Calculated properties

Formula  Method  Remark  Result
amorphous Si94N6 at 2.399 g/cm³  r²SCAN+rVV10  a learned potential made the glass; this method failed its lab check; its conductivities tend to be low  Allen-Feldman thermal conductivity (600 K) 0.842 W/(m K)
amorphous Ti56Zr35Al9 oxide  r²SCAN+rVV10  a learned potential made the glass; this method failed its lab check; its conductivities tend to be low  Allen-Feldman thermal conductivity (100 K) 0.501 W/(m K); Allen-Feldman thermal conductivity (150 K) 0.736 W/(m K); Allen-Feldman thermal conductivity (200 K) 0.908 W/(m K); Allen-Feldman thermal conductivity (250 K) 1.03 W/(m K); Allen-Feldman thermal conductivity (400 K) 1.23 W/(m K); Allen-Feldman thermal conductivity (500 K) 1.30 W/(m K)